[GGA-PBEsol] GeSi3 (space group R3), neutral Si vacancy (site 3 of 5), 24-atom cell (remark: doubtful: the moment doesn't fit the electron count, so bands are partly filled on this k-mesh): calculated gap between the highest occupied and lowest unoccupied levels = 0.000 eV
[PBE+D3(BJ)] ZrSnS2Se2 (space group Pm, no. 6): unit cell dimension a = 5.907 Å, lattice parameter b = 3.710 Å, c-axis lattice parameter = 6.541 Å, mass density = 5.008 g cm⁻³, mean nearest-neighbour distance = 2.590 Å, β angle of the conventional unit cell = 92.14 °